DFT results

Compound, Space group, System, Theory, Remark, Free-to-bound emission linewidth at room temperature (hole capture in charge state -1) [eV]
wurtzite AlN, P63mc, Si on N's site, HSE06, further charges may be stable, 0.57